Calculated properties

Li2TiMoO6 in No. 148, at the lattice parameters of Li2HfMoO6 / DFT-LDA (remark: without LO-TO splitting) / highest zone-center phonon frequency 832 cm-1
GaAlPSb in No. 156 / DFT (PBE) / elastic constant C33 131.6 GPa / elastic constant C44 28.53 GPa / Poisson's ratio (Hill average) 0.250 / Vickers hardness (empirical estimate) 5.460 GPa / longitudinal speed of sound in a polycrystal 5.126 km/s / transverse speed of sound in a polycrystal 2.960 km/s